## 2H-CsNiF3, at T = 300 K
r²SCAN+U results
median group velocity of heat-carrying phonons along the direction of highest thermal conductivity: 4.7 km s⁻¹
median phonon lifetime (heat-carrying modes, κ_max direction): 3.4 ps